Simulation summary

Calculations on a (100) slab of B₂CoMo₂ (around 11 angstroms thick, outermost cobalt swapped out for rhodium) with HSE06 yield an average DOS within approximately ±0.2 eV of the Fermi level of 0.465 states/eV per atom.

With r2SCAN, we obtain for a (010) slab of O₄PdRu (approximately 10 Å in thickness, {110}-oriented with respect to the parent tetragonal axes) an average DOS within approximately ±0.2 eV of the Fermi level of 0.941 states/eV per atom.

With PBEsol, we obtain for the (001) face of Co₃Hf₂Si₄ in P2₁/c, monoclinic (slab thickness = 7.2 Å) an average DOS within approximately ±0.2 eV of the Fermi level of 0.721 states/eV per atom.

Calculations on the (100) face of AgCuLa₂ in Pmn2₁, orthorhombic (slab thickness = 7.0 Å) with BEEF-vdW yield an average DOS within approximately ±0.2 eV of the Fermi level of 1.188 states/eV per atom.

Calculations on a (10-10) slab of GeTi₂ (around 12 angstroms thick, outermost titanium swapped out for zirconium) with PBEsol yield an average DOS within approximately ±0.2 eV of the Fermi level of 0.841 states/eV per atom.

With TM, we obtain for VRuGa in I4mm an average DOS within approximately ±0.2 eV of the Fermi level of 0.497 states/eV per atom and an avg. Fermi velocity v_F of 3.259 10⁵ m/s.

Calculations on the (11-20) face of AlPdSr₂ in R3m, rhombohedral (slab thickness = 4.4 Å) with SG4 (remark: doubtful) yield an average DOS within approximately ±0.2 eV of the Fermi level of 0.728 states/eV per atom.

With r2SCAN, we obtain for MgHf2Ir3 in P4/mmm (remark: doubtful) an average DOS within approximately ±0.2 eV of the Fermi level of 0.383 states/eV per atom.

Calculations on the (11-20) face of AuInSb₂ in P3m1, trigonal (slab thickness = 4.3 Å) with PBEsol+D3(BJ) yield an average DOS within approximately ±0.2 eV of the Fermi level of 0.775 states/eV per atom.

With GAM, we obtain for IrNb₅Rh₄ in P4/mmm, tetragonal an average DOS within approximately ±0.2 eV of the Fermi level of 0.858 states/eV per atom.

With r2SCAN, we obtain for the (110) face of FeGa₂Y₈ in C2/m, monoclinic (slab thickness = 4.8 Å) an average DOS within approximately ±0.2 eV of the Fermi level of 0.959 states/eV per atom.

Calculations on the (10-10) face of GaMn₃ in P6₃/mmc, hexagonal (slab thickness = 4.4 Å) with r2SCAN (remark: not the ground state) yield an average DOS within approximately ±0.2 eV of the Fermi level of 0.914 states/eV per atom, a spin polarisation of the electronic states near the Fermi level of -31.64 % and a largest single-site spin moment (m_max) of 3.327 μB.